Q: What does DFT-HSE06 give for Cl_{O}–N_{O} in m-zirconium dioxide (charge -1, spin 1/2, on the O site with 4 Zr at a mean 2.21 Å and the O site with 3 Zr at a mean 2.09 Å, about C1 symmetry, nucleus: Zr with 6 O at 2.10 to 2.28 Å and 1 Cl at 2.42 Å, with the most spin) (remark: hardly checked against measurements for such a metal; much of the isotropic part may be the PAW potential's error; the isotropic part is numerically unsure by about 3 MHz; the orbital term is left out, and may be large; the isotropic part lacks core polarization)?
A: The zirconium-91 principal hyperfine coupling (smallest in magnitude) is 40.9 MHz, the ⁹¹Zr principal hyperfine coupling constant of intermediate magnitude is 61.6 MHz and the ⁹¹Zr principal hyperfine coupling constant of largest magnitude is 82.2 MHz.